The (110) surface of GeTc2O6 (P42/mnm) was studied in r²SCAN, where its γ_surf equals 1.33 J/m².

The (001) surface of Tl2Cd3Te4 (Ibam) was studied in r²SCAN+rVV10 (remark: may be polar), where its γ_surf equals 0.54 J/m².